RPBE gives the (0001) facet of barium iridium oxide (Ba4Ir2O9) [P321] (slab: large) an adsorption energy of CH3 by RPBE of 0.42 eV.
RPBE predicts that the (131) surface of Mn5Ga [Cmmm] (slab: large) (remark: relaxed again to a c axis 7% shorter than its try's) has an adsorption energy of CH3 by RPBE of 0.42 eV.
RPBE predicts that the (110) facet of lanthanum iridium silicide (LaIrSi3) [I4mm] has an adsorption energy of CH3 by RPBE of 0.20 eV.
RPBE gives the (11-20) surface of Ba3Ir2O9 [R-3m] (slab: large) an adsorption energy of CH3 by RPBE of 0.07 eV.
RPBE predicts that La2Pt7Al12 intermetallic [P-6] (remark: +0.36 eV on another face) has an adsorption energy of CH3 by RPBE of 0.15 eV.
RPBE gives the (100) facet of AuCu3-type UGe3 (slab: large) an adsorption energy of CH3 by RPBE of 0.59 eV.
RPBE gives the (100) surface of Co5O8 [F-43m] an adsorption energy of CH3 by RPBE of 0.68 eV.